DFT results

vdW-DF-cx run on Co3Ru2 (space group P4/mmm) (remark: doubtful: it includes the strain energy of another functional's geometry) finished: ΔHf = 0.15 eV per atom
r²SCAN run on BaLaTi2O5 (space group P4/mmm) finished: ΔHf = -3.31 eV per atom
r²SCAN run on MgCdY6Sn4 (space group P4/mmm) finished: ΔHf = -0.56 eV per atom
r²SCAN run on LaAgSeSO8 (space group P3m1) finished: ΔHf = -1.66 eV per atom
PET-OMat-S (machine-learned potential) run on NbSb (space group P213) finished: ΔHf = -0.21 eV per atom
HSE run on Ti5Cu3Ru2 (space group P3m1) (remark: doubtful: it includes the strain energy of another functional's geometry) finished: ΔHf = 0.08 eV per atom
HSE run on K7Au5Sb4O16 (space group P2) (remark: doubtful: it includes the strain energy of another functional's geometry) finished: ΔHf = -1.12 eV per atom
HSE run on L12 ScPd3 (space group Pm-3m) finished: ΔHf = -1.04 eV per atom
GGA-PBEsol run on Ta4MoFe3 (space group I4/mmm) finished: ΔHf = -0.17 eV per atom
N12 run on TiMo3Se2Te6 (space group P3m1) (remark: doubtful: it includes the strain energy of another functional's geometry) finished: ΔHf = -0.50 eV per atom
HSE run on Y4AsP2Se (space group P2/m) finished: ΔHf = -1.96 eV per atom
r²SCAN run on Bi2Te3 (space group I41md) (remark: doubtful: it relaxed to a cell whose proportions differ from the given one's by over 8%) finished: ΔHf = -0.03 eV per atom; vs measured: Bi2Te3 (trigonal, R-3m): formation enthalpy = -79 kJ/mol, or -0.164 eV/atom